{"compound": "ScInN2", "space_group": "#59", "method": "PET-OMAD-S (machine-learned potential)", "enthalpy of formation [eV/atom]": -0.94}
{"compound": "Ni", "space_group": "Fm-3m", "measured": "saturation moment per atom 0.61 μB (fcc)", "method": "PBEsol", "magnetization M [μB per atom]": 0.61}
{"compound": "SnP2O6", "space_group": "#146", "system": "Si_P center (site 1 of 2), x_Si = 25%", "method": "vdW-DF-C09", "net magnetic moment of the simulation cell (spin only) [Bohr magnetons]": 0.998, "largest on-site spin moment [Bohr magnetons]": 0.267}
{"compound": "Cd2Zn3S3Se2", "space_group": "R3m", "system": "(11-20) surface, 4.0 Å film", "method": "revTPSS", "remark": "doubtful: it includes the strain energy of another functional's geometry", "E_surf [J/m^2]": 0.26}
{"compound": "TaNbAs4", "space_group": "#8", "system": "(010) surface plane, 10.1 Å thin film", "method": "LDA", "remark": "doubtful: it includes the strain energy of another functional's geometry", "E_surf [J/m^2]": 1.92}
{"compound": "CaZn5O6", "space_group": "#156", "system": "Va_Zn× center (site 4 of 5), 36-atom simulation cell", "method": "PBEsol", "average outward movement of the atoms coordinating the defect site [angstrom]": 0.305, "maximum change in position of a host atom [angstrom]": 0.313}
{"compound": "KTlAg6Se4", "space_group": "#8", "method": "PBE", "electron effective mass m* [m_e]": 0.24}
{"compound": "Mn2GaAl", "space_group": "#47", "system": "(110) surface plane, 13.0 Å thin film", "method": "PBEsol", "calculated energy band gap [eV]": 0.00}
{"compound": "Pb2HfTiO6", "space_group": "#87", "method": "mBJ", "reciprocal of the direction-averaged inverse hole effective mass [m_e]": 0.697}
{"compound": "full-Heusler Co2FeAl", "system": "(110) surface plane, 4.0 Å thin film", "method": "WC", "calculated energy band gap [eV]": 0.00}
{"compound": "NbW3Te2S2Se4", "system": "2D sheet", "method": "PBEsol", "average DOS within approximately ±0.4 eV of the Fermi level [states/eV per atom]": 0.580, "enthalpy of mixing from the two-dimensional end members NbW3S4Se4 and NbW3Te4Se4 of the same structure type [meV/atom]": 9.192}
{"compound": "NiCuAl", "space_group": "#156", "method": "PBEsol", "average DOS within approximately ±0.2 eV of the Fermi level [states/eV per atom]": 0.540, "mean Fermi velocity ⟨vF⟩ [10⁵ m/s]": 4.847}
{"compound": "LaSbTe", "system": "(100) slab, slab thickness of about 9 Å, surface indexed in the ordered cell", "method": "PBEsol", "ionization energy [eV]": 4.36}
{"compound": "Zr2Pt2GeSi", "space_group": "#160", "system": "(11-20) surface plane, 8.7 Å thin film", "method": "PBEsol", "electron affinity (EA) [eV]": 3.56}
{"compound": "CaPbHf2O6", "space_group": "#121", "method": "SevenNet-l3i5+D3(BJ) (machine-learned potential)", "enthalpy of formation [eV/atom]": -3.04}
{"compound": "ZrO2", "space_group": "P42/nmc", "system": "(100) surface, 5.4 Å film", "measured": "ZrO2 (tetragonal, P42/nmc): smallest direct gap 5.87 eV (film, nanostructure, 5 nm layers in Al2O3 nanolaminate, Al2O3 absorption subtracted, optical transmission and reflection)", "method": "HSE06@PBE", "calculated smallest direct gap [eV]": 4.411}
{"compound": "HfGeTe4", "space_group": "#36", "system": "Ge_i× center, 36-atom simulation cell", "method": "PBE", "remark": "doubtful", "net magnetic moment of the simulation cell (spin only) [Bohr magnetons]": 0.000}
{"compound": "TiVSi4", "space_group": "#38", "system": "(010) surface plane, 3.5 Å thin film", "method": "PBEsol", "remark": "doubtful: it includes the strain energy of another functional's geometry", "E_surf [J/m^2]": 2.38}
{"compound": "CuAu-ordered InGaSb2", "system": "Va_Sb× center, relative to the pure elements, supercell of 32 atoms", "method": "PET-OMat-S (machine-learned potential)", "formation energy [eV]": 1.95}
{"compound": "MnS", "space_group": "#119", "system": "Bi_Mn center, 1/16 substitution", "method": "LDA", "net magnetic moment of the simulation cell (spin only) [Bohr magnetons]": 4.003, "largest on-site spin moment [Bohr magnetons]": 4.059}
{"compound": "PdSn", "space_group": "Pnma", "system": "(100) surface, 9.1 Å film", "method": "r2SCAN", "⟨dNN⟩ [angstrom]": 2.678, "film thickness (nucleus to nucleus) [angstrom]": 8.321, "closest atom–atom distance [angstrom]": 2.631}
{"compound": "Mo", "system": "(001) film, about 8 Å thick", "method": "LDA", "work function Φ [eV]": 4.27}
{"compound": "Ag3ClBr2", "space_group": "#164", "system": "Mg_Ag center (next to 3 Br and 3 Cl), 1/12 substitution", "method": "PBE", "calculated largest energy gap near the Fermi level [eV]": 0.688, "calculated HOMO-LUMO gap [eV]": 0.000}
{"compound": "SnPt3S2Se6", "space_group": "#156", "system": "Va_S× center (next to 3 Sn), 36-atom simulation cell", "method": "r²SCAN+D3(BJ)", "average outward movement of the atoms coordinating the defect site [angstrom]": 0.053, "maximum change in position of a host atom [angstrom]": 0.661}
{"compound": "MgCdGe2P4", "space_group": "#82", "method": "PBEsol+D3", "mean atomic volume [Å3/atom]": 21.9}
{"compound": "L12 AuCu3", "space_group": "#221", "system": "N_i× center, 32-atom simulation cell", "method": "PBE", "maximum change in position of a host atom [angstrom]": 0.101}
{"compound": "B1 AgCl", "system": "Hg_Ag center, x_Hg = 12.5%", "measured": "undoped AgCl (rock salt, Fm-3m): band gap 3.25 eV (indirect)", "method": "GFN1-xTB (tight binding)", "calculated largest energy gap near the Fermi level [eV]": 1.506, "calculated HOMO-LUMO gap [eV]": 0.000}
{"compound": "MgZn2O3", "space_group": "#156", "system": "Va_Mg× center (site 2 of 2), 36-atom simulation cell", "method": "PBEsol", "remark": "doubtful: the moment doesn't fit the electron count, so bands are partly filled on this k-mesh", "net magnetic moment of the simulation cell (spin only) [Bohr magnetons]": 1.75, "largest on-site spin moment [Bohr magnetons]": 0.291}
{"compound": "Laves phase KBi2", "system": "Ag_Bi center, 1/16 substitution", "method": "PBE", "remark": "doubtful: the k-mesh, or the interpolation on it, may be too coarse", "average DOS within approximately ±0.4 eV of the Fermi level [states/eV per atom]": 0.307}
{"compound": "LaY", "space_group": "#166", "system": "(10-10) surface plane, 7.4 Å thin film", "method": "PBE", "⟨dNN⟩ [angstrom]": 3.465, "film thickness (nucleus to nucleus) [angstrom]": 5.869, "closest atom–atom distance [angstrom]": 3.419}
{"compound": "TiNb", "space_group": "#65", "method": "SevenNet-0 (machine-learned potential)", "mean atomic volume [Å3/atom]": 17.7}
{"compound": "GeSb2Se2Te2", "system": "neutral Sb-on-Ge antisite in a sheet, 28-atom cell, from the pure elements", "method": "r2SCAN", "formation energy [eV]": 0.38}